DFT results

Q: What does PET-OMat-S (machine-learned potential) give for RbCoF6 (space group R-3m)?
A: The volume is 16.5 Å³/atom.